Relaxed structures from a DFT study of amorphous Ni72Al18C10; melt-quenched, begun with parallel moments

They can include metastable forms, forms that only their symmetry keeps from distorting, and reference structures, such as a clean host or a free molecule. Many lattices were held, and may come from another functional. Learned potentials proposed many of the starting structures, and made any amorphous part.

A cell of the glass (25 Al, 14 C and 101 Ni atoms), relaxed in PBEsol with its volume free:
140
Lattice="11.4322 0 0 0 11.4322 0 0 0 11.4322" pbc="T T T"
Ni 11.351 1.899 0.032
Ni 3.278 2.672 0.285
Ni 2.945 4.997 0.342
Ni 11.293 5.553 0.344
Ni 6.889 6.573 0.339
Ni 4.238 0.536 0.357
Ni 9.793 7.508 0.37
Ni 3.945 9.407 0.454
Ni 7.349 3.888 0.557
Al 0.432 9.106 0.584
Ni 1.732 7.012 0.787
Ni 4.202 7.019 0.775
Ni 9.426 0.874 0.915
Ni 9.361 9.857 0.888
C 5.953 0.527 1.14
Ni 5.267 4.811 1.211
Ni 1.021 3.678 1.266
Ni 1.72 1.193 1.422
Ni 9.886 3.638 1.416
Ni 5.544 2.366 1.462
Al 6.022 8.571 1.457
Ni 7.422 10.955 1.739
Ni 8.145 7.975 2.066
Ni 2.615 10.503 2.091
Al 9.793 5.954 2.226
Ni 5.026 10.659 2.154
Al 7.935 2.225 2.342
Ni 0.081 10.714 2.328
Ni 3.597 3.748 2.409
C 2.864 7.041 2.382
Al 11.044 1.755 2.63
Al 6.94 5.841 2.603
Ni 10.422 8.424 2.585
Al 3.761 1.308 2.744
Ni 1.724 5.539 2.719
Ni 1.362 8.264 2.721
Ni 3.969 8.54 2.859
Ni 4.446 6.145 3.038
Ni 9.25 11.369 3.058
Ni 6.197 0.956 3.442
Ni 1.583 3.075 3.439
Ni 10.939 4.201 3.462
Ni 8.394 4.254 3.548
C 10.333 9.996 3.644
Ni 1.66 0.589 3.721
Ni 5.755 4.018 3.665
Ni 6.465 7.739 3.928
Al 6.448 10.058 3.906
C 3.306 2.981 4.067
Ni 11.282 6.618 4.079
Ni 8.693 6.755 4.13
Ni 8.735 9.189 4.274
Al 2.277 9.672 4.312
Ni 9.322 2.183 4.38
Ni 2.632 7.111 4.426
Ni 4.265 11.016 4.437
Ni 3.345 4.723 4.638
Ni 10.923 0.029 4.844
Ni 11.393 8.967 4.765
Ni 4.671 2.154 4.992
Ni 7.088 2.494 4.998
Al 8.255 0.179 5.185
Ni 11.381 2.539 5.199
Al 1.105 4.849 5.298
Ni 5.335 5.983 5.35
Ni 4.537 8.54 5.256
C 1.036 1.054 5.364
Al 9.79 4.987 5.387
Ni 2.338 2.43 5.632
C 5.681 3.726 5.61
C 6.096 7.7 5.74
Ni 6.074 0.432 5.927
Ni 2.461 11.415 5.937
Ni 7.28 4.685 5.995
Ni 0.96 7.22 6.1
Ni 9.958 7.442 6.058
Ni 6.906 9.408 6.217
Ni 7.676 7.022 6.449
Ni 9.62 9.9 6.389
Ni 2.528 8.969 6.524
Ni 4.074 3.895 6.722
Al 3.427 6.584 6.687
Ni 9.773 1.039 6.758
Al 8.631 2.973 6.935
Al 0.534 10.154 6.866
Ni 4.514 10.334 6.956
Ni 0.609 1.104 7.148
Ni 4.007 1.319 7.223
Ni 11.145 3.698 7.216
Ni 6.107 2.772 7.353
C 6.205 10.809 7.428
Ni 5.534 7.614 7.496
Ni 9.114 5.238 7.64
Ni 1.971 5.013 7.663
C 7.32 5.622 7.685
Ni 7.981 11.169 7.686
Al 11.263 6.085 7.797
Ni 5.569 5.217 7.914
Al 2.053 2.69 7.996
Ni 10.903 8.431 8.003
Al 8.492 8.718 8.17
Ni 2.51 10.916 8.193
Ni 1.713 7.523 8.32
Ni 3.76 8.717 8.484
C 4.728 2.335 8.593
Ni 10.367 10.978 8.564
Ni 5.826 0.669 8.792
Ni 6.34 9.608 8.843
Al 10.504 2.017 8.921
Ni 8.055 1.772 8.96
Ni 3.767 6.4 9.107
Ni 7.211 6.766 9.146
Ni 7.532 4.276 9.215
Ni 3.712 3.943 9.285
Ni 9.576 6.909 9.406
Ni 0.895 9.691 9.444
Ni 1.006 0.793 9.48
Ni 10.732 4.506 9.546
Ni 3.381 1.404 9.629
Al 4.202 10.567 9.8
Al 1.63 5.619 9.944
Ni 10.001 9.158 10.093
Ni 5.572 2.788 10.249
Ni 1.376 3.254 10.23
Al 8.378 10.983 10.193
Ni 5.497 5.352 10.346
Ni 0.252 7.469 10.259
Al 5.373 7.94 10.265
C 7.443 2.842 10.375
Al 2.592 8.217 10.442
Ni 9.256 2.884 10.734
Ni 7.778 8.599 10.809
C 1.899 1.486 11.003
Al 8.889 5.389 11.02
Ni 10.962 11.083 10.992
C 4.415 4.062 11.125
Ni 2.109 10.936 11.14
Ni 6.132 10.483 11.196
C 11.067 3.742 11.289
Ni 7.25 1.316 11.402

A cell of the glass (25 Al, 14 C and 101 Ni atoms), relaxed in PBEsol with its volume free:
140
Lattice="11.4133 0 0 0 11.4133 0 0 0 11.4133" pbc="T T T"
Al 8.685 6.074 0.02
Al 8.577 1.123 0.068
Ni 3.909 8.177 0.212
Ni 7.626 8.347 0.206
Ni 3.095 3.814 0.276
Ni 10.987 1.424 0.445
Ni 10.108 3.972 0.431
Ni 11.12 6.36 0.403
Ni 7.665 3.275 0.491
Ni 4.086 10.787 0.453
Ni 4.147 5.867 0.742
Ni 6.421 10.449 0.933
Ni 1.75 0.472 0.993
Ni 11.411 10.237 1.049
Ni 6.603 5.417 1.13
Ni 8.81 10.387 1.128
Al 6.071 1.386 1.234
Ni 9.945 8.321 1.161
Ni 3.689 1.728 1.252
Ni 2.277 9.523 1.278
Ni 1.156 3.001 1.469
Ni 1.75 5.494 1.629
Al 5.799 7.548 1.588
Ni 5.179 3.612 1.657
Al 0.876 7.817 1.919
C 0.487 1.356 2.136
Ni 9.343 2.476 2.073
Ni 8.11 7.1 2.248
Ni 8.694 4.783 2.281
Ni 4.552 9.28 2.302
Ni 3.146 7.396 2.353
C 10.102 9.794 2.367
Al 11.126 4.512 2.54
Ni 10.303 0.326 2.559
Ni 7.241 9.23 2.658
Ni 3.328 11.164 2.717
Ni 7.893 0.56 2.758
Ni 3.106 3.911 2.833
C 6.301 4.581 2.805
Ni 10.403 6.666 2.832
Ni 7.199 2.928 2.947
Ni 4.771 5.794 3.145
Ni 5.725 11.13 3.157
Ni 2.095 1.742 3.255
C 2.816 5.742 3.267
Al 4.571 1.678 3.583
Ni 11.192 2.325 3.613
Al 0.924 11.13 3.595
C 8.941 6.171 3.785
Ni 11.107 8.9 3.756
Ni 2.194 9.185 3.811
Ni 9.075 10.158 3.937
Ni 1.202 6.502 3.959
Ni 7.169 5.61 4.077
Ni 5.844 7.802 4.084
Ni 5.407 3.756 4.273
Ni 1.152 4.057 4.411
Ni 8.998 2.209 4.475
Ni 8.322 7.818 4.548
C 8.483 0.424 4.592
Ni 9.643 4.599 4.554
Ni 4.492 9.728 4.604
Ni 3.555 7.516 4.733
Ni 6.774 1.251 4.882
Al 6.887 9.831 4.949
Ni 3.006 0.081 5.013
Ni 3.152 2.808 5.136
Ni 3.063 5.236 5.117
Ni 10.398 0.423 5.221
Ni 10.349 6.812 5.264
Ni 1.157 1.493 5.572
Al 7.473 3.626 5.616
C 4.465 4.155 5.745
C 6.732 7.356 5.667
Ni 5.373 5.961 5.798
Al 1.014 7.996 5.829
Ni 0.862 10.354 5.856
Ni 11.01 3.248 5.972
Al 10.025 9.322 6.036
Ni 5.123 2.459 6.319
Ni 8.329 11.103 6.338
Al 5.205 11.315 6.255
Ni 7.871 6.036 6.438
Ni 2.995 9.269 6.423
Ni 5.36 8.415 6.638
C 11.034 1.501 6.693
Ni 0.715 5.789 6.698
Ni 7.781 8.428 6.819
Al 1.767 3.655 6.909
Al 3.303 6.86 6.988
Al 3.028 1.082 7.126
Al 9.886 4.973 7.113
Ni 7.161 1.69 7.283
Ni 3.976 4.684 7.388
Ni 9.481 2.295 7.464
Ni 10.102 7.443 7.582
Ni 10.717 11.318 7.624
Ni 7.724 4.074 7.899
Ni 6.657 10.359 8.048
Ni 0.971 1.566 8.077
Ni 1.799 10.556 8.073
Al 6.034 6.242 8.207
C 2.914 9.026 8.336
Ni 9.038 9.61 8.324
Ni 5.063 1.13 8.37
Ni 1.593 7.723 8.372
Ni 4.283 10.231 8.351
Al 5.581 3.431 8.479
Ni 11.383 3.769 8.669
Ni 2.037 5.3 8.736
Ni 11.274 9.257 8.669
Ni 8.636 0.444 8.761
Ni 3.238 2.862 8.825
C 6.816 0.594 8.907
Ni 8.572 6.072 8.941
Ni 7.314 8.148 9.146
Ni 3.999 7.647 9.168
Al 11.207 6.217 9.351
Ni 10.487 1.576 9.573
Ni 7.274 2.238 9.68
Al 9.138 3.727 9.723
Ni 4.223 5.079 9.819
Al 3.283 0.662 10.017
C 2.437 4.032 10.014
Ni 6.796 4.715 10.136
Ni 9.626 7.988 10.099
Ni 2.681 9.571 10.158
Ni 0.89 11.273 10.177
Al 5.513 9.303 10.309
Ni 7.75 10.308 10.307
Ni 1.482 2.291 10.421
Al 10.101 10.562 10.373
Ni 5.787 0.342 10.456
C 11.121 2.995 10.618
Ni 5.835 6.865 10.623
Ni 5.126 2.776 10.781
Ni 2.114 6.71 10.845
Al 0.567 8.554 10.812
Ni 0.838 4.541 10.861
C 5.29 4.594 11.357

A cell of the glass (25 Al, 14 C and 101 Ni atoms), relaxed in PBEsol with its volume free:
140
Lattice="11.4374 0 0 0 11.4374 0 0 0 11.4374" pbc="T T T"
Ni 5.504 6.836 0.02
C 9.156 8.515 0.068
Al 4.207 4.468 0.214
Ni 0.815 7.307 0.296
C 1.221 9.149 0.328
Ni 9.963 1.909 0.529
Ni 7.571 7.847 0.603
Al 7.539 2.841 0.753
Ni 9.42 4.328 0.774
Ni 3.82 8.54 0.832
Ni 2.282 10.63 0.91
Ni 4.966 2.312 1.008
Ni 2.574 2.927 1.134
Ni 4.556 11.264 1.225
Ni 6.267 4.811 1.283
Ni 7.973 0.638 1.398
Ni 0.949 1.175 1.42
Ni 1.843 5.131 1.428
C 6.102 0.888 1.543
Al 10.309 10.984 1.458
Al 10.921 6.034 1.726
Ni 9.741 8.222 1.818
Ni 0.026 3.486 1.898
Ni 4.334 6.186 1.937
Ni 8.327 6.124 2.019
Ni 5.836 8.495 2.187
Ni 0.537 8.984 2.158
Ni 8.054 9.862 2.257
Al 2.186 7.247 2.417
Al 3.194 1.209 2.796
Ni 9.143 2.51 2.765
Al 3.683 9.847 2.863
Ni 6.585 2.047 3.005
Al 4.639 3.814 2.984
Ni 1.377 10.962 3.085
Ni 6.19 11.153 3.05
Ni 7.458 4.197 3.172
Ni 11.012 1.007 3.293
Ni 2.095 3.333 3.304
Ni 9.784 4.742 3.316
Al 6.254 6.223 3.399
Ni 0.667 5.314 3.585
Ni 7.903 7.975 3.568
C 6.678 9.4 3.562
Al 8.792 0.349 3.749
Ni 4.266 7.691 3.806
Ni 10.066 9.655 3.786
Ni 3.055 5.498 3.875
C 0.466 9.593 4.025
Al 11.235 3.065 4.216
Al 10.532 7.063 4.192
Ni 2.111 8.8 4.385
Ni 5.132 0.969 4.773
Ni 8.437 6.04 4.763
Ni 5.213 9.774 4.76
Ni 2.957 11.123 4.788
Ni 1.616 1.65 5.03
Ni 6.014 3.45 5.01
Ni 7.626 10.133 4.986
C 3.21 6.95 5.101
Al 8.541 3.575 5.177
Ni 0.217 11.108 5.195
Ni 7.446 1.418 5.32
Ni 3.704 3.01 5.257
Ni 4.857 5.904 5.409
Al 1.755 4.28 5.472
Ni 1.403 6.725 5.468
Ni 9.986 1.657 5.657
Ni 10.642 4.811 5.669
Ni 9.025 8.257 5.66
Ni 0.055 8.727 5.694
C 3.569 1.185 5.757
Al 6.517 7.885 5.783
Ni 3.765 8.385 6.204
Ni 6.959 5.267 6.253
Ni 9.543 10.784 6.294
Ni 4.238 10.883 6.664
Ni 1.773 10.125 6.751
Ni 0.436 2.836 6.922
C 11.319 10.196 6.94
Al 6.585 11.369 6.911
Ni 10.518 6.757 6.952
Ni 4.897 1.852 7.066
Ni 7.079 3.004 7.166
Ni 4.923 4.264 7.232
Al 3.275 6.214 7.22
Ni 2.503 1.094 7.267
Ni 1.009 5.365 7.391
C 10.307 1.876 7.493
Ni 9.411 3.531 7.505
Ni 7.881 9.409 7.45
C 10.6 4.986 7.59
Ni 8.097 7.027 7.554
Ni 0.105 0.486 7.651
Ni 5.543 6.721 7.677
Ni 1.449 7.813 7.723
Ni 10.147 8.896 7.651
Ni 8.605 1.134 7.8
Ni 5.541 9.22 7.778
Al 2.646 3.612 7.893
Ni 3.291 9.475 8.314
C 5.867 3.331 8.607
Ni 7.001 4.983 8.634
Al 4.619 0.173 8.892
Ni 0.43 9.819 8.885
Ni 6.534 1.611 9.005
Ni 11.408 3.997 9.033
Ni 9.498 5.581 9.068
Ni 1.537 1.999 9.194
Al 9.582 10.775 9.17
C 7.911 6.547 9.346
Ni 6.991 10.571 9.301
Ni 10.403 1.865 9.384
Ni 4.215 2.644 9.36
Ni 4.326 5.291 9.365
Al 11.126 7.431 9.357
Ni 2.168 11.237 9.408
Al 1.855 6.035 9.507
Ni 6.629 7.893 9.511
Al 4.28 7.743 9.56
Ni 8.876 8.363 9.619
Ni 8.644 3.42 9.994
Ni 2.099 8.478 10.102
Ni 8.368 1.01 10.378
Ni 2.341 3.961 10.37
Ni 6.134 3.667 10.456
Ni 3.953 10.162 10.555
Ni 0.089 0.243 10.747
C 10.38 3.492 10.714
C 1.18 10.154 10.7
Ni 7.635 5.588 10.916
Ni 6.16 0.549 11.1
Al 3.099 1.209 11.104
Ni 0.577 2.69 11.141
Ni 0.111 5.068 11.075
Ni 10.781 9.278 11.09
Ni 3.095 6.514 11.342
Ni 9.724 6.739 11.268
Ni 8.412 10.219 11.302
Al 6.029 9.517 11.393
